DFT results

TiNiGe (#62) | r2SCAN meta-GGA | centroid of the phonon DOS: 213 1/cm | θ$_{D}$ (from mean phonon frequency): 408 K | largest gap in the phonon spectrum: 0 1/cm | zero-point energy correction: 39.6 meV atom⁻¹ | mass-specific isochoric heat capacity at 298 K: 0.380 J/(g K)
patrónite (vanadium tetrasulfide) | r2SCAN+rVV10 | V-projected mean phonon frequency: 286 1/cm | S-projected mean phonon frequency: 266 1/cm
high-pressure rhombohedral chlorate of potash | r2SCAN meta-GGA | K-projected mean phonon frequency: 109 1/cm | Cl-projected mean phonon frequency: 486 1/cm | O-projected mean phonon frequency: 409 1/cm
Ba2HfOS3 (Immm) | r2SCAN meta-GGA | Ba-projected mean phonon frequency: 86 1/cm | Hf-projected mean phonon frequency: 129 1/cm | O-projected mean phonon frequency: 330 1/cm | S-projected mean phonon frequency: 219 1/cm